First-principles data

crystal	space group	system	method	calculated band gap [eV]
Sn2Mg	C2/m, monoclinic	fixed InSn2 cell	r2SCAN+D3(BJ)-ATM	0.00